When Cs2SeF2Br4 (I4/mmm) is calculated with DFT (PBEsol), the mh* (harmonic average over directions) is 1.356 m_0 and the frequency of the highest optical mode at Γ in the computed cell is 446.8 cm^-1.
We ran r2SCAN meta-GGA on Lu3InC6N12 (R3) (remark: doubtful: two programs disagree under PBEsol) and found that its mh* (harmonic average over directions) is 1.878 m_0.